Calculated properties

Formula  Space group  System  Method  Remark  Result
PbCd2STe2  #156  Zn substitutional on Cd (Zn_Cd) (next to 4 Te), substitution level 1/8  r2SCAN  -  energy of substitution 0.13 eV
KMg2Cd2As3 (11-20) surface  #166  8.8 Å thick  PBEsol  -  CBM depth below vacuum 3.54 eV
MgMnVP2O8F2  #2  neutral missing O atom (Va_O) (site 4 of 4), 30-site supercell  SOGGA  doubtful  computed maximum gap around the Fermi energy 0.765 eV
YBiO2I2  -  Br substitutional on I (Br_I) (next to 1 Bi, 4 I, 4 O and 4 Y) in a sheet, substitution level 1/8  PBEsol  -  computed maximum gap around the Fermi energy 1.968 eV; computed HOMO-LUMO gap 1.968 eV
Cs2PdAuO4 (010) surface  #38  13.0 Å thick  BEEF-vdW  -  E_vac − E_F 3.89 eV
Al2GaP2As  #44  Sn substitutional on Al (Sn_Al) (next to 2 As and 2 P), substitution level 1/10  r2SCAN  -  computed maximum gap around the Fermi energy 1.730 eV; computed HOMO-LUMO gap 0.000 eV
In5AlAs3Sb3  #156  neutral In-on-Sb antisite (In_Sb) (site 2 of 3), 36-site supercell  vdW-DF2  -  computed HOMO-LUMO gap 0.000 eV
Ba3Sr3Ca  P63/m  (0001) surface, 3.4 Å film  r2SCAN+SOC  -  density of states N(E) averaged over approximately E_F ± 0.2 eV 2.208 states/eV per atom